Q: What does HSE06 on r²SCAN geometries give for an In atom (neighbours O at 2.08, 2.12, 2.23, 2.33 and 2.35 Å; nearest metal Ga at 2.83 Å; 3.31 Å from the defect) with the most spin in its sphere at an O vacancy holding one H (charge 0; as H on metal; the missing O was bonded to 1 In, 2 Ga and 1 Zn; nearest metals Ga at 1.8 Å, Zn at 2.1 Å, In at 2.3 Å, Ga at 2.4 Å and In at 3.3 Å) in amorphous InGaZnO4 (remark: not checked against measurements; a learned potential made the glass; it may ionize in a larger cell; this method's Ga and In couplings were 30 to 70% too small in two measured radicals; the isotropic part lacks core polarization; this form is never the stable one in HSE06)?
A: The isotropic ¹¹⁵In HFCC is 3667 MHz, the ¹¹⁵In hyperfine coupling tensor principal component (smallest in magnitude) is 3599 MHz, the ¹¹⁵In A-tensor principal value (middle by absolute value) is 3602 MHz and the ¹¹⁵In hyperfine coupling tensor principal component (largest in magnitude) is 3798 MHz.